When interstitial Be diffusion in hexagonal NbN (P-6m2) is calculated with r²SCAN, the net Bader charge of the Be atom in the transition state is 1.28 e, the magnetic moment of Be at the transition state is 0 μB, the relaxation volume at the saddle point is 12.2 Å3 and the minimum Be-N distance at the transition state is 1.40 Å.

We ran r²SCAN on Si-site Be in cubic RuSi (Pm-3m) and found that its Bader charge on Be is 1.57 e, its Be site moment, m(Be) is 0 μB, its relaxation volume ΔV_rel is -4.5 Å3, its shortest Be-Ru interatomic distance is 2.54 Å and its shortest Be-Si interatomic distance is 2.85 Å.